{"compound": "ScRhO3", "space_group": "P21/c", "method": "r²SCAN", "mass per unit volume [g/cm^3]": 6.07, "signed distance to the hull of all other phases (positive above) [meV atom⁻¹]": 86, "energy of cohesion [eV per atom]": 5.89}
{"compound": "SrSnAs", "space_group": "P4/nmm", "method": "r2SCAN+rVV10", "mass per unit volume [g/cm^3]": 5.23, "signed distance to the hull of all other phases (positive above) [meV atom⁻¹]": -9, "energy of cohesion [eV per atom]": 3.73, "DOS(E_F) [per eV per atom]": 0.29}
{"compound": "FeSi15H14", "space_group": "P1", "method": "r²SCAN", "mass per unit volume [g/cm^3]": 1.85, "signed distance to the hull of all other phases (positive above) [meV atom⁻¹]": 89, "energy of cohesion [eV per atom]": 3.52}
{"compound": "lithium teflate", "space_group": "P1", "method": "r2SCAN+rVV10", "mass per unit volume [g/cm^3]": 4.17, "signed distance to the hull of all other phases (positive above) [meV atom⁻¹]": 29, "energy of cohesion [eV per atom]": 3.66}